gaseous CClBrI2, name: bromochlorodiiodomethane | binary-encounter-Bethe (BEB) theory on Hartree-Fock orbitals with an ωB97M-V threshold (remark: not checked against measurements) | peak total electron-impact ionization cross section 18.5 Å² | electron energy at the peak of the ionization cross section 61 eV
diamond cubic Si, He hopping between interstitial positions, path: the lowest for long-range travel, charge 0 | GGA-PBEsol | migration barrier 0.69 eV
gas-phase dissociative electron attachment e⁻ + Ta(NEt2)2 → Ta(NEt2) + NEt2⁻ | ωB97M-V//ωB97X-D3(BJ) (remark: not checked against measurements) | thermochemical threshold energy at 0 K 3.27 eV
free pair of neutral tellurium and cesium atoms, lowest electronic state found, classical scattering, repulsive part of the potential, Te projectile on a stationary Cs target, lab-frame energy | scalar-relativistic r2SCAN (remark: not checked against measurements) | nuclear stopping cross section (at 196 eV) 637 eV Å² | nuclear stopping cross section (at 588 eV) 1170 eV Å² | nuclear stopping cross section (at 1960 eV) 2140 eV Å² | nuclear stopping cross section (at 5880 eV) 3380 eV Å²
interstitial H in amorphous In-Ga-Zn oxide (In:Ga:Zn = 3:1:2), charge -1, as a hydroxyl whose O is bonded to Zn at 1.94 Å, In at 2.23 Å, Ga at 2.33 Å, with the next O 2.0 Å from H | r2SCAN meta-GGA (remark: a learned potential made the glass; this method's wavenumbers just missed their lab check) | harmonic O-H stretch wavenumber 3466 cm-1 | O-H bond length 0.980 Å | Bader charge of H 0.62 e
reaction CuCl* → Cu* + Cl* on Al-terminated θ-CuAl2(001) precovered with 21.9 Cu per nm², surface cell area 1.46 nm² | rev-vdW-DF2 (remark: this method missed its lab check on clean surfaces' barriers; the surface itself rearranges; the layer rearranges into a lower form than its reference; the layer has a lower arrangement that the search missed; the layer is metastable; no saddle was found on the path; a reactant or product has no intact minimum; the top lies below the separated reactants or products) | energy of the proposed path's top above the separately adsorbed products -0.11 eV
SiH<sub>2</sub>N(CH<sub>3</sub>)<sub>2</sub> on Si-terminated tetragonal MoSi<sub>2</sub>(112) | RPBE//rev-vdW-DF2 (remark: the same calculation in rev-vdW-DF2 missed its lab check) | formation energy (against CH4(g), NH3(g), SiH4(g) and H2(g)) 1.45 eV
amorphous HfO2 on amorphous In3GaZn2O8, Zn atom (bonded to 3 O at 1.84 to 2.07 Å and 1 N at 1.92 Å; bonded to the added N; 1.9 Å into the amorphous In3GaZn2O8 from the interface) at N on O's site with added H (charge +3; spin moment 1 μB; 1.8 Å into the amorphous In3GaZn2O8 from the interface) in a stack | r2SCAN ΔSCF on HSE06 geometries (remark: atoms' shifts narrowly missed their lab check; one small model of the interface; the mean of any spin-split line; includes a wider rearrangement of the stack; atoms move off their sites; a lower structure may be missing) | core-level Zn 2p binding-energy shift (relative to the same atom without the defect) 0.47 eV
clean Ir(111), surface Ir atom (bonded to 9 Ir, and to O of the adsorbate; 0.1 Å above the adsorbate-free surface's top heavy atom; one of 2 alike) beside intact adsorbed HCHO, surface coverage 0.98 nm⁻² | r2SCAN ΔSCF on r2SCAN+rVV10 geometries (remark: at best metastable, as a reacted form is lower) | core-level Ir 4f7/2 binding energy (from the Fermi level, calibrated to one measured line) 60.58 eV | core-level Ir 4f7/2 binding-energy shift (relative to the substrate's own line) -0.23 eV | initial-state part of the Ir 4f7/2 shift (relative to the substrate's own line) -0.26 eV | final-state (screening) part of the Ir 4f7/2 shift (relative to the substrate's own line) 0.03 eV
a-Si<sub>3</sub>N<sub>4</sub> surface bearing 4.3 NH<sub>2</sub> groups and 4.3 NH groups per nm², tetrakis(ethylmethylamido)hafnium adsorbed on a full inhibitor layer of acetylacetone (enol) (bound by Hacac + NH2* → C5H7O2* + NH3; 3.4 per nm²), less one molecule per cell,, 1.16 nm² supercell | transition-state theory on HSE06-D3(BJ)//r2SCAN+rVV10 (remark: not checked against measurements; crowded by its periodic images; one patch of a glass that a learned potential made; the slab has a lower form; with estimated vibrations) | Arrhenius activation energy of molecular desorption (250 °C) 1.00 eV | log10 of the rate constant of molecular desorption in s⁻¹ (150 °C) 10.0 | log10 of the rate constant of molecular desorption in s⁻¹ (250 °C) 12.3
a free-standing (110) film of 4 cation layers cut from tetragonal (P42/nmc) ZrO2, indexed on a 3.6 × 3.6 × 5.2 Å cell, with 2 H2O taken up on each face per 26 Å² cell | HSE06 on r2SCAN+rVV10 geometries (remark: not checked against measurements) | energy relative to the bulk monoclinic (P21/c) phase and free H2O at 0 K 46.7 meV per cation | energy of the crystal that it was cut from relative to the bulk monoclinic (P21/c) phase 95.3 meV per cation
diamond-cubic Ge in Fd-3m, interstitial B, charge +1 | HSE06 hybrid DFT (remark: from a small supercell, whose images affect the defect strongly) | on-site force constant of B (softest direction) 5.2 eV/Å² | on-site force constant of B (intermediate direction) 5.2 eV/Å² | on-site force constant of B (stiffest direction) 14.7 eV/Å²
gaseous Pt(MeCp), name: (methylcyclopentadienyl)platinum | PBE0-D3(BJ)//ωB97X-D3(BJ) (remark: not checked against measurements) | vertical ionization energy 7.12 eV | vertical electron affinity 1.18 eV | adiabatic electron affinity (the anion is rearranged) 1.36 eV
vacuum-separated HfO<sub>2</sub> (101) slab containing 5 cation planes and constructed from the tetragonal structure (space group P42/nmc), indices for (a, b, c) = (3.6, 3.6, 5.2) Å, substitutional NH on O sites, 4 per 45 Å² on each side | PBEsol on r2SCAN+rVV10 geometries (remark: not checked against measurements; it may have no barrier to the lower form; only metastable) | surface energy (mean of both faces, relative to the crystal and free NH3 and H2O at 0 K) 2.7 J/m² | energy relative to the bulk monoclinic (P21/c) phase and free NH3 and H2O at 0 K 895.5 meV per cation | energy change from the bare film (per O replaced by NH, taking up NH3 and giving off H2O, negative if favorable) 1.036 eV
GaN(10-10), with one NH2 on each top Ga and one H on each top N, reaction N-GaMe2* + NH2 → N-GaMe(CH2)* + NH3 (hydrogen abstraction by a radical; following N-H* + GaMe3 → N-GaMe2* + CH4; the grafted Ga is bonded to one N and one NH2 of the surface), 0.99 nm² cell | r2SCAN+rVV10 | calculated gap of the thin slab with its surface states (before the step) 2.56 eV | calculated gap of the thin slab with its surface states (at the transition state) 1.77 eV | calculated gap of the thin slab with its surface states (after the step, with any gaseous product gone) 2.54 eV
an As dangling bond (backed by one Al, one Ga and one In) near the interface of Al2O3 on As-terminated In0.5Ga0.5As(001), 1.1 Å into the In0.5Ga0.5As from interface 1, the upper As-terminated (001) face of In0.5Ga0.5As against Al2O3, total charge +1, reaction: As-H + H in a bond of the channel → bare As + H2 | r2SCAN meta-GGA (remark: one path at one site in one model; the bonds that change differ from those named; only H's modes are counted; not checked against measurements) | zero-point correction to the forward barrier (with hydrogen) -0.083 eV | zero-point correction to the forward barrier (with deuterium) -0.059 eV | zero-point correction to the reverse barrier (with hydrogen) -0.064 eV | zero-point correction to the reverse barrier (with deuterium) -0.045 eV | zero-point correction to the reaction energy (with hydrogen) -0.019 eV | zero-point correction to the reaction energy (with deuterium) -0.013 eV
the gas-phase protolysis RhCl(CO)2 + HCOOH → Rh(HCOO)(CO)2 + HCl | ωB97X-D3(BJ) | Rh-O distance (new bond in the first product) 2.11 Å | Rh-O Mayer bond order (new bond in the first product) 0.84 | Hirshfeld charge on the Rh in the first product 0.28 e | H-Cl distance (new bond in the second product) 1.28 Å | H-Cl Mayer bond order (new bond in the second product) 0.99
gas-phase dissociation ZnEt(NH2) → ZnEt + NH2 | r2SCAN-D4//ωB97X-D3(BJ) (remark: not checked against measurements) | bond dissociation energy at 0 K 3.38 eV
the reaction SiH2Cl2* → SiH2Cl* + Cl* on Si-terminated NbSi2(10-12) | r2SCAN+rVV10//rev-vdW-DF2 (remark: not checked against measurements) | reaction energy (each species adsorbed separately) -0.79 eV
free pair of neutral palladium and barium atoms, unrestricted formalism, lowest electronic state obtained | scalar-relativistic CCSD(T) (remark: unlike r2SCAN's) | net number of unpaired spins (0.7 Å apart) 4
InGaZnO<sub>4</sub> in a low-density amorphous state at 5.24 g/cm³, O atom (bonded to 1 In, 1 Ga and 1 Zn; 3.53 Å from the defect) at interstitial H (charge -1; as H on metal; nearest metals Ga at 1.5 Å, Ga at 2.8 Å, Zn at 3.0 Å, Ga at 3.1 Å and Zn at 3.7 Å) | r2SCAN meta-GGA (remark: not checked against measurements; a learned potential made the glass; usually not the lowest form at this charge; without the cell's charged background, about 0.2 eV higher per unit of positive charge; with the core hole its sign may differ) | initial-state O 1s binding-energy shift (relative to its element's mean in the defect-free film) -0.76 eV | initial-state O 1s binding-energy shift (relative to the same atom without the defect) -0.02 eV
amorphous In-Ga-Zn oxide (In:Ga:Zn = 2:2:1), Ga atom (bonded to 4 O at 1.81 to 1.90 Å) (the lower in coupling of 2 such), defect-free, quenched sample 1 | LAK on r2SCAN geometries (remark: such values missed their lab check; a learned potential made the glass) | quadrupole coupling C_Q of ⁷¹Ga -16.2 MHz
bare NiAl (110) substrate, O atom (bonded to 2 Al and Ni of the surface; one of 2 alike) of reacted O2 (split into 2 × O (on Al and Ni)), surface coverage 1.08 nm⁻² | PBEsol ΔSCF on r2SCAN+rVV10 geometries (remark: not checked against measurements; other products may be lower) | core-level O 1s binding-energy shift (relative to O bonded to 2 H in gaseous H2O, after adding the adsorbate-free surface's work function) -5.16 eV
one Ga atom on unsupported monolayer 1H-MoS<sub>2</sub> with a 21.8° tilt boundary of pentagon-heptagon pairs, Mo-Mo bonded, at the relaxed adatom position | r2SCAN+rVV10 (remark: the spin state depends on the k-mesh) | Hirshfeld moment of Ga 0.00 μB | net spin moment 3 μB